Computed values

| compound | symmetry | theory | result |
|---|---|---|---|
| NaCa2SbO | P4/mmm | r2SCAN + SOC | valence-band split-off energy 0.53 eV; energy separation of the spin-split valence bands 0.00 meV; valence-band spin-splitting coefficient α 0.00 eV Å; SOC-induced conduction-band spin splitting 0.00 meV; linear spin-splitting coefficient of the conduction band 0.00 eV Å |
| Ag3PSe4 | P-43n | r2SCAN + SOC | valence-band split-off energy 0.15 eV; energy separation of the spin-split valence bands 0.00 meV; SOC-induced conduction-band spin splitting 0.00 meV |
| CaZnCl4 | I41/a | r2SCAN + SOC | valence-band split-off energy 0.094 eV; energy separation of the spin-split valence bands 0.00 meV; valence-band spin-splitting coefficient α 0.00 eV Å; SOC-induced conduction-band spin splitting 0.00 meV; linear spin-splitting coefficient of the conduction band 0.00 eV Å |
| cubic perovskite ThTaN3 | - | r2SCAN + SOC | valence-band split-off energy 0.45 eV; energy separation of the spin-split valence bands 0.00 meV; valence-band spin-splitting coefficient α 0.00 eV Å; conduction-band spin-orbit splitting Δ_SO 0.38 eV; SOC-induced conduction-band spin splitting 0.00 meV |